aqueous cleavage of the Si-N bond of Si(NH2)3-NHSiH3 (a cluster model of silicon nitride) by H2O2 (keeping its O-O bond), 3 extra explicit H2O, [etchant] = 1 M, associative pathway | PBE0-D3(BJ)/SMD//B3LYP-D4 (remark: this method missed its lab check; ωB97M-V's Si-N barriers are far below those from measured etch rates) | Gibbs energy barrier at 25 °C (largest rise from the reactants or any minimum reached first) 51.7 kJ/mol | log10 of the Eyring rate per bond in s⁻¹ (25 °C, 1 mol/L of etchant) 3.7
Si-H bond oxidation by HO2⁻ in water (Si cluster model SiH2(SiH3)-H), 3 extra explicit H2O, [etchant] = 1 M, multistep oxidation pathway | r2SCAN-D4/SMD//B3LYP-D4 (remark: this method missed its lab check) | Gibbs energy barrier at 25 °C (largest rise from the reactants or any minimum reached first) 38.5 kJ/mol | log10 of the Eyring rate per bond in s⁻¹ (25 °C, 1 mol/L of etchant) 6.0
the aqueous cleavage of the Si-O bond of Si(CH3)(OH)2-OSiH3 (a cluster model of a low-k organosilicate) by HF, 3 further explicit waters, etchant at 1 mol/L, associative path | ωB97M-V/C-PCM//B3LYP-D4 (remark: this method missed its lab check) | Gibbs energy barrier at 25 °C (largest rise from the reactants or any minimum reached first) 76.5 kJ/mol | log10 of the Eyring rate per bond in s⁻¹ (25 °C, 1 mol/L of etchant) -0.6
the aqueous cleavage of the Si-O bond of SiH(SiH3)2-OH (a cluster model of silicon) by H3PO4, 3 further explicit waters, etchant at 1 mol/L, an alternative to the lowest path found, associative path | ωB97M-V/C-PCM//B3LYP-D4 (remark: this method missed its lab check; rough, as a constrained structure stands in for a saddle) | Gibbs energy barrier at 25 °C (largest rise from the reactants or any minimum reached first) 61.0 kJ/mol
hydrolysis of the Si-H bond of Si(GeH3)2(SiH3)-H (SiGe cluster model) in water, 3 additional explicit water molecules, pure water, associative mechanism | ωB97M-V/SMD//B3LYP-D4 (remark: this method missed its lab check) | Gibbs energy barrier at 25 °C (largest rise from the reactants or any minimum reached first) 142.0 kJ/mol | log10 of the Eyring rate per bond in s⁻¹ (25 °C, in pure water) -12.1
acid hydrolysis of the Ge–F bond in Ge(OH)3-F by aqueous H3O⁺, 3 additional explicit water molecules, 1 M etchant, associative pathway, not the lowest path found | PBE0-D3(BJ)/SMD//B3LYP-D4 (remark: this method missed its lab check; probably too high, as the hydronium must stay beside the bond) | Gibbs energy barrier at 25 °C (largest rise from the reactants or any minimum reached first) 69.5 kJ/mol
cleavage of the Ge–Si bond by aqueous OH⁻ in the GeH(SiH3)(OH)-SiH3 cluster model of SiGe, 3 extra explicit H2O, [etchant] = 1 M, associative pathway | LC-ωPBE-D3(BJ)/SMD//B3LYP-D4 (remark: this method missed its lab check; ωB97M-V's barriers for Ge and SiGe are far above those from measured etch rates) | Gibbs energy barrier at 25 °C (largest rise from the reactants or any minimum reached first) 96.6 kJ/mol | log10 of the Eyring rate per bond in s⁻¹ (25 °C, 1 mol/L of etchant) -4.1
the aqueous cleavage of the Ga-P bond of GaCl2(H2O)-PH2 (a cluster model of GaP) by H3PO4, 3 further explicit waters, etchant at 1 mol/L, an alternative to the lowest path found, a path on which the metal first binds the new group | LC-ωPBE-D3(BJ)/SMD//B3LYP-D4 (remark: this method missed its lab check; the metal has fewer neighbors than in many solids, so may react far more easily than its film; the metal may hold too few waters; ωB97M-V's barriers on metals are below measured ones) | Gibbs energy barrier at 25 °C (largest rise from the reactants or any minimum reached first) 37.0 kJ/mol